r²SCAN predicts that Fe7GaAl4 [P-3m1, trigonal] has a ρ of 6.27 g/cm³, an energy relative to competing phases of 48 meV atom⁻¹, an E_coh of 4.33 eV/atom and a density of states at the Fermi level of 0.66 per eV per atom.